Q: What does r2SCAN+rVV10 give for Ag2AuSiTe4 [I-42m, tetragonal]?
A: The (ρλ)_max (worst transport axis) is 32.4 ×10⁻¹⁶ Ω m².

Task: estimate the r2SCAN+rVV10 result for YCoB [P4/nmm, tetragonal].
Answer: (ρλ)_max (worst transport axis) 17.1 ×10⁻¹⁶ Ω m²

Task: estimate the r²SCAN result for Ba3PdZn3 [C2/m].
Answer: (ρλ)_max (worst transport axis) 42.7 ×10⁻¹⁶ Ω m²

Task: estimate the r²SCAN result for ScRhSb [Pnma, orthorhombic].
Answer: (ρλ)_max (worst transport axis) 38.7 ×10⁻¹⁶ Ω m²